DFT results

barium calcium selenide (Ba3CaSe4) (space group Cmmm, No. 65) was studied in GLLB-SC, where its hole mass (harmonic mean over directions) equals 0.547 m_e.